[HSE06 on r2SCAN geometries] amorphous InGaZnO4 of low density (4.75 g/cm³), 24 Ga atoms, defect-free, quenched sample 6 (remark: such values missed their lab check; a learned potential made the glass): mean absolute C_Q(⁷¹Ga) (all sites) = 18.4 MHz, mean absolute ⁷¹Ga C_Q of the 22 GaO4 sites = 18.8 MHz